formula, space group, system, method, remark, result
Cu4OSe(110) surface, No. 215, film thickness 13.2 Å, DFT-HSE06, -, EA 4.45 eV
C3Ge2Si4Sn, No. 156, -, PW91, -, electronic density of states near the Fermi level (within about 0.2 eV) 0.144 states/eV per atom
AlAuO2(11-20) surface, No. 166, film thickness 4.3 Å, DFT-PBEsol, -, EA 3.97 eV
Ge2Hf3(100) surface, No. 127, film thickness 7.1 Å, DFT-PBEsol, -, mean NN distance 2.688 angstrom; slab thickness d between the centres of the outermost atoms 5.660 angstrom; minimum atomic pair distance r_min 2.611 angstrom
C2Hf5N3, No. 166, -, DFT-PBEsol, doubtful: it includes the strain energy of another functional's geometry, E_form -1.77 eV per atom
CoGe2IrMn2(11-20) surface, No. 187, film thickness 8.3 Å, SevenNet-l3i5 (machine-learned potential), -, surface energy per unit area 1.47 J/m2
BaCaPt3O8, R3m, -, DFT (LDA), -, polycrystalline longitudinal sound velocity 4.682 km s⁻¹; polycrystalline transverse sound velocity 2.148 km s⁻¹; Debye temperature derived from elastic moduli 299.4 K
BP, P63/mmc, "sheet, 2 layers", DFT-HSE06, -, E_vac − E_VBM 5.49 eV
CoB (cobalt monoboride), No. 62, "(100) facet, film thickness 10.2 Å", DFT-PBE, doubtful, electronic density of states near the Fermi level (within about 0.2 eV) 0.563 states/eV per atom
HfW4Zr, No. 216, "neutral tungsten vacancy, 24-atom supercell, elemental reference states", DFT-PBE, -, energy of formation 4.06 eV
Pt2Mo-type Ni2V(001) surface, -, film thickness 11.3 Å, MEAM (force field), -, surface energy per unit area 2.44 J/m2
hexagonal WSi2, P6222, "neutral Si vacancy, 27-atom cell", DFT-r2SCAN, -, calculated energy gap between occupied and unoccupied states 0.000 eV